Crystal	Case	Theory	Remark	Binding energy (positive if bound) relative to 2 separate atoms of interstitial H 5.8 Å into the amorphous ZrO2, Fermi level at the CBM of amorphous ZrO2 [eV]
an O vacancy with added 2 H near the interface of amorphous ZrO2 on amorphous Al2O3	0.1 Å into the amorphous Al2O3 from interface 1	HSE06	one site in one model; not checked against measurements	-0.46